Calculated properties

compound & system & functional & remark & stable charge with the Fermi level at the VBM of Si0.75Ge0.25 [e] & stable charge with the Fermi level at the CBM of Si0.75Ge0.25 [e] \\
\hline
Si dangling bond (backed by three Si) with B in place of the Si near the interface of SiO2 on Si0.75Ge0.25(001) strained to Si & within Si0.75Ge0.25, 0.8 Å from interface no. 2 & TASK & one site in one model; shallow levels aren't counted & 0.00 & -1 \\